[r²SCAN with semicore states] amorphous InGaZnO4 (cooled at 270 K/ps), Zn atom (bonded to 4 O at 1.89 to 2.14 Å), defect-free, quenched sample 2 (remark: such values missed their lab check; a learned potential made the glass): ⁶⁷Zn quadrupole coupling constant (C_Q) = 26.1 MHz